First-principles data

LiPt2Au9 [P-3m1] | MACE-MPA-0 (machine-learned potential) | elastic stiffness c44 24.49 GPa | ν (Hill average) 0.395 | longitudinal wave speed cL in a polycrystal 3.180 km s⁻¹ | polycrystalline shear wave velocity 1.325 km s⁻¹ | Debye temperature (elastic) 172.4 K
BaAuZn2Si [I4mm] | DFT (LDA) | min. optical phonon freq. at Γ (imag. as negative) 80.40 cm⁻¹
Rh2Zr3Cd [Fmmm] | DFT-HSE06 (remark: without LO-TO splitting) | highest phonon wavenumber at q = 0 (without LO–TO splitting) 233 cm⁻¹
Cd3Zn2Te5 [I-4m2] | PET-OMAD-S (machine-learned potential) (remark: without LO-TO splitting) | highest phonon wavenumber at q = 0 (without LO–TO splitting) 187 cm⁻¹
IrPt4 [I4/m] | DFT-PBEsol | min. optical phonon freq. at Γ (imag. as negative) 105.4 cm⁻¹
Nb2VRh [P4/mmm], +4.5% biaxial strain in the (001) plane, other dimensions held | revTPSS | average DOS within approximately ±0.2 eV of the Fermi level 0.988 states/eV per atom | average Fermi velocity 2.877 10⁵ m/s | energy difference ΔE with respect to the unstrained lattice 85.63 meV atom⁻¹ | mean in-plane stress (negative in compression) 17.84 GPa
Ti2S2SeTe [P3m1] | DFT-r2SCAN | average DOS within approximately ±0.2 eV of the Fermi level 0.289 states/eV per atom
Hf2TaNbN4 [P3m1] | DFT-HSE06 (remark: doubtful: it includes the strain energy of another functional's geometry) | heat of formation -1.5 eV atom⁻¹
NbTi3C4 [Pmmm] | vdW-DF2 | V/N 11 Å³ per atom
ordered Ba0.25Sr0.75O [Cmmm] | SCAN+rVV10 | V/N 18 Å³ per atom
YSi2 [P6/mmm], +3.6% axial strain in the [1-100] direction | DFT-HSE06 | average DOS within approximately ±0.2 eV of the Fermi level 0.459 states/eV per atom | average Fermi velocity 7.350 10⁵ m/s | uniaxial stress (tension positive) -3.913 GPa
rock-salt ZrN [Fm-3m] | DFT-r2SCAN | room-temperature resistivity 14 uOhm cm [experimental value: resistivity 20 μΩ cm (ceramic)]
MoMn4 [I4/m] | MACE-MPA-0 (machine-learned potential) | Hill-averaged shear modulus GH 62.29 GPa | Hill-averaged Young's modulus 157.8 GPa | elastic stiffness c11 202.1 GPa | elastic stiffness c12 46.60 GPa | elastic stiffness c13 94.17 GPa | elastic stiffness c33 143.2 GPa
MgTlAsCl6 [P312] | DFT (LDA) | min. optical phonon freq. at Γ (imag. as negative) 27.96 cm⁻¹
LaInSe2 [R3m] | RPA@r2SCAN | heat of formation -1.4 eV atom⁻¹
W2IrCo [Pmmm] | DFT-HSE06 | calculated Eg 0.0 eV